Simulation summary

3C-SiC (space group F-43m), interstitial W
functional: r2SCAN with HSE06 band edges
remark: a lower state may be missing; spin-orbit coupling matters here, and is left out; less sure for a partly filled d or f shell; an unsure finite-size correction
transition level above valence band (+4/+3): 0.40 eV
transition level below conduction band (+4/+3): 1.83 eV
transition level above valence band (+3/+2): 0.78 eV
transition level below conduction band (+3/+2): 1.45 eV

h-boron nitride, C interstitial
functional: r2SCAN+rVV10 with HSE06 band edges
remark: a lower state may be missing; an unsure finite-size correction; the host's gap may be too narrow
transition level above valence band (+2/+1): 1.46 eV
transition level below conduction band (+2/+1): 4.06 eV

substitutional Al on the Se site in freestanding 2H-MoSe2 monolayer
functional: r2SCAN+rVV10 with spin–orbit coupling
remark: such values missed their lab check
transition level above valence band (+1/0): -0.09 eV
transition level below conduction band (+1/0): 1.55 eV
transition level relative to the vacuum level (+1/0): -5.57 eV
transition level above valence band (0/-1): 0.79 eV
transition level below conduction band (0/-1): 0.68 eV
transition level relative to the vacuum level (0/-1): -4.69 eV

an adatom of Mo on free-standing monolayer 2H-MoTe2
functional: r2SCAN+rVV10 with spin–orbit coupling
remark: the same atoms are lower as another defect; such values missed their lab check
transition level above valence band (+1/0): 0.45 eV
transition level below conduction band (+1/0): 0.58 eV
transition level relative to the vacuum level (+1/0): -4.49 eV
transition level above valence band (0/-1): 1.30 eV
transition level below conduction band (0/-1): -0.26 eV
transition level relative to the vacuum level (0/-1): -3.64 eV

ordered Hf0.5Zr0.5O2 (space group Pc), Co at the Hf position, net spin 5 μB at charge 0 and 4 μB at charge -1
functional: DD-r2SCAN
remark: the same atoms are lower as another defect
transition level above valence band (0/-1): 1.41 eV
transition level below conduction band (0/-1): 4.92 eV

ferroelectric orthorhombic hafnium oxide, N at the O position paired with Mg at the Hf position, in its lowest form at each charge
functional: DD-r2SCAN
remark: not checked against measurements
transition level above valence band (+3/+2): 1.44 eV
pressure coefficient of the transition level's height above the valence band (+3/+2): -23 meV/GPa
pressure coefficient of the transition level's depth below the conduction band (+3/+2): 34 meV/GPa

GeSi3 (space group P-4m2), interstitial Cr, an ordered alloy
functional: DD-RSH-CAM
remark: a lower state may be missing; a less sure level; may be too deep; less sure for a partly filled d or f shell; this method missed its lab check
transition level above valence band (+1/0): 0.85 eV
transition level below conduction band (+1/0): 0.04 eV

wurtzite aluminum nitride (space group P63mc), Cr interstitial
functional: r2SCAN with HSE06 band edges
remark: a lower state may be missing; less sure for a partly filled d or f shell; the host's gap may be too narrow
transition level above valence band (+1/0): 4.35 eV
transition level below conduction band (+1/0): 1.25 eV

bixbyite In2O3 (space group Ia-3), interstitial Fe
functional: DFT-HSE06
remark: a lower state may be missing; less sure for a partly filled d or f shell; the host's gap may be too narrow; this method missed its lab check
transition level above valence band (+3/+2): 1.33 eV
transition level below conduction band (+3/+2): 1.28 eV

Si2ON2 (disilicon dinitride oxide) (space group Cmc21), Au interstitial
functional: r2SCAN with HSE06 band edges
remark: a lower state may be missing; spin-orbit coupling matters here, and is left out; less sure for a partly filled d or f shell; the carriers may be the host's own; the host's gap may be too narrow
transition level above valence band (+1/0): 3.60 eV
transition level below conduction band (+1/0): 3.02 eV
transition level above valence band (0/-1): 3.99 eV
transition level below conduction band (0/-1): 2.63 eV

ferroelectric orthorhombic zirconia, S at the O position, on the 4a site with 3 Zr + 1 O neighbours at a mean 2.23 Å
functional: G₀W₀@r2SCAN + r2SCAN relaxation energies
remark: the host's gap may be too narrow; the carriers probably lie mostly on the host's atoms; not converged with the cell's size; not checked against measurements
transition level above valence band (+2/0): 1.90 eV

Cr substituting for Zr in free-standing monolayer 1T-ZrSe2
functional: r2SCAN+rVV10 with spin–orbit coupling
remark: a shallow level, mostly set by the cell's size; depends on the cell's size; such values missed their lab check
transition level above valence band (0/-1): 0.15 eV
transition level below conduction band (0/-1): 0.54 eV
transition level relative to the vacuum level (0/-1): -5.68 eV

substitutional Re on the S site in freestanding 2H-MoS2 monolayer
functional: r2SCAN+rVV10
remark: such values missed their lab check
transition level above valence band (+1/0): -0.01 eV
transition level below conduction band (+1/0): 1.78 eV
transition level relative to the vacuum level (+1/0): -6.17 eV
transition level above valence band (0/-1): 2.00 eV
transition level below conduction band (0/-1): -0.24 eV
transition level relative to the vacuum level (0/-1): -4.16 eV

substitutional N at the O site in a-InGaZnO with In:Ga:Zn = 4:1:1, mean over sites
functional: DFT-HSE06
remark: a learned potential made the glass; not checked against measurements, and a related check on crystals missed
transition level above valence band (+1/-1): 1.73 eV

In vacancy in freestanding monolayer InSe
functional: dielectric-dependent range-separated hybrid r2SCAN
remark: one charge is never the lowest in HSE06 (negative U); such values missed their lab check
transition level above valence band (+1/0): 1.32 eV
transition level below conduction band (+1/0): 1.86 eV
transition level relative to the vacuum level (+1/0): -5.62 eV
transition level above valence band (0/-1): 1.22 eV
transition level below conduction band (0/-1): 1.96 eV
transition level relative to the vacuum level (0/-1): -5.72 eV

ordered Sc0.125Al0.875N (space group Cm), Si at the Sc position, an ordered alloy
functional: r2SCAN with HSE06 band edges + a polaron self-interaction correction
remark: the host's gap may be too narrow; this method missed its lab check
transition level above valence band (+1/0): 4.97 eV
transition level below conduction band (+1/0): 0.37 eV